Computed values

r²SCAN, with a core hole predicts that LaThPd2Si6 (P4mm) (element: Pd) has an average Pd 3d5/2 core-electron binding energy (CEBE) in the core-hole approach of 337.86 eV and a range of Pd 3d5/2 core-level binding energies across sites of 0.13 eV.